First-principles data

La2Pd4AgSb3 (lanthanum palladium silver antimonide) (C222, #21), As incorporated on the Sb sublattice (AsSb) (5-fold site), site fraction 1/9 / DFT-r2SCAN / ΔE_sub -0.10 eV
Mg14YMn intermetallic (P-6m2, #187), neutral Y on the Mg site (YMg) (next to 10 Mg, 1 Mn and 1 Y), 32-atom supercell / DFT-PBEsol / mean outward NN displacement Δr around the defect 0.028 Å / maximum change in position of a host atom 0.286 Å
ZrS2 (zirconium disulfide), vanadium incorporated on the Zr sublattice in a sheet, V doping level: 11.1% / DFT-HSE06 (remark: doubtful) / CBM depth below vacuum 5.58 eV
PtSi (platinum silicide), (100)-oriented film, thickness t ≈ 8 Å / DFT (LDA) / near-Fermi-level density of states (DOS, window half-width ≈ 0.2 eV) 0.358 states/eV per atom